Computed values

formula & system & functional & remark & thermochemical reaction threshold ΔE(0 K) [eV] \\
\hline
gas-phase dissociative electron attachment e⁻ + ZnCl(NMe2) → ZnCl⁻ + NMe2 & - & B2GP-PLYP-D3(BJ)//ωB97X-D3(BJ) & not checked against measurements & 0.75 \\
gas-phase dissociative ionization e⁻ + GeH3(vinyl) → GeH3⁺ + C2H3 + 2 e⁻ & - & B2GP-PLYP-D3(BJ)//ωB97X-D3(BJ) & not checked against measurements & 11.57 \\
the gas-phase dissociative ionization e⁻ + AsH2(NCO) → AsH(NCO) + H⁺ + 2 e⁻ & - & r2SCAN-D4//ωB97X-D3(BJ) & not checked against measurements & 16.44 \\
dissociative electron attachment to gas-phase GeBrI₂ yielding I⁻ and GeBrI & - & B2GP-PLYP-D3(BJ)//ωB97X-D3(BJ) & not checked against measurements & -1.88 \\
fragmentation of the vapor-phase TaF₅(py) complex on electron capture into a TaF₅⁻ ion and a pyridine molecule & py: pyridine & PBE0-D3(BJ)//ωB97X-D3(BJ) & not checked against measurements & 0.29 \\
dissociative electron attachment to gas-phase IrHCl₂ yielding H⁻ and IrCl₂ & - & PBE0-D3(BJ)//ωB97X-D3(BJ) & not checked against measurements & 2.11 \\
electron attachment to an isolated Ni(OH)₂ molecule with dissociation into neutral Ni(OH) and the OH⁻ anion & - & ωB97M-V//ωB97X-D3(BJ) & not checked against measurements & 2.32 \\
dissociative electron ionisation of an isolated CoCl(NH₂) molecule into Co(NH₂)⁺, atomic chlorine and 2 outgoing electrons & - & ωB97M-V//ωB97X-D3(BJ) & not checked against measurements & 11.77 \\
gas-phase reaction e + InO(OH) → OH⁺ + InO + 2e & - & ωB97M-V//ωB97X-D3(BJ) & not checked against measurements & 15.84 \\
gas-phase dissociative electron attachment e⁻ + Hguan → (CH3)2CHNHC(N(CH3)2)NC(CH3)2⁻ + H & parent molecule: N,N'-diisopropyl-N'',N''-dimethylguanidine & r2SCAN-D4//ωB97X-D3(BJ) & not checked against measurements & 3.55 \\
gas-phase dissociative ionization e⁻ + GaMe(dmae) → GaMe⁺ + dmae + 2 e⁻ & dmae: 2-dimethylaminoethoxo & B2GP-PLYP-D3(BJ)//ωB97X-D3(BJ) & not checked against measurements & 10.79 \\
the gas-phase dissociative electron attachment e⁻ + NHiPr → NiPr + H⁻ & parent molecule: isopropylaminyl radical & B2GP-PLYP-D3(BJ)//ωB97X-D3(BJ) & not checked against measurements & 3.06 \\